First-principles data

HgZnTe2 [P3m1, #156], neutral Va_Te (site 3 of 6), 36-atom cell / PBE / mean outward shift of the defect site's first shell of neighbours: -0.357 Å / largest shift of a host atom: 0.763 Å
HfTi3O8 [P2, #3], neutral Va_Ti (site 3 of 3), 24-atom cell / PBEsol / mean outward shift of the defect site's first shell of neighbours: 0.161 Å / largest shift of a host atom: 0.287 Å
Sn2Si4C5Ge [Pm, #6], neutral Va_Si (site 4 of 4), 24-atom cell / PBE / mean outward shift of the defect site's first shell of neighbours: 0.280 Å / largest shift of a host atom: 0.390 Å
GeSb2SeTe3 [R3m, #160], neutral Va_Ge, 28-atom cell / rev-vdW-DF2 / mean outward shift of the defect site's first shell of neighbours: -0.047 Å / largest shift of a host atom: 0.211 Å
MnFeNi [I4mm], neutral Mn vacancy, 54-atom cell / PBE / mean outward shift of the defect site's first shell of neighbours: -0.043 Å / largest shift of a host atom: 0.169 Å
Ta6In5 [P63/mmc], neutral In vacancy (next to 9 Ta), 44-atom cell / PBE / mean outward shift of the defect site's first shell of neighbours: -0.080 Å / largest shift of a host atom: 0.139 Å
SnGe6C [P3m1, #156], neutral Va_Ge (site 4 of 6), 32-atom cell / PBEsol / mean outward shift of the defect site's first shell of neighbours: -0.421 Å / largest shift of a host atom: 0.457 Å
MoSeTe [P-3m1, #164], neutral Va_Te, 24-atom cell / rev-vdW-DF2 / mean outward shift of the defect site's first shell of neighbours: -0.059 Å / largest shift of a host atom: 0.088 Å
W2SSeTe2 [P3m1], neutral Se vacancy, 24-atom cell / r²SCAN+rVV10 / mean outward shift of the defect site's first shell of neighbours: -0.109 Å / largest shift of a host atom: 0.132 Å
YScIn2N4 [P4/mmm, #123], neutral Y_Sc, 32-atom cell / PBEsol / mean outward shift of the defect site's first shell of neighbours: 0.067 Å / largest shift of a host atom: 0.091 Å
ZnCr2O4 [I41/amd], neutral Cr vacancy, 28-atom cell / PBE / mean outward shift of the defect site's first shell of neighbours: 0.179 Å / largest shift of a host atom: 0.250 Å
AlAg [P4/mmm], neutral Al vacancy (next to 4 Ag and 8 Al), 24-atom cell / r2SCAN / mean outward shift of the defect site's first shell of neighbours: -0.019 Å / largest shift of a host atom: 0.053 Å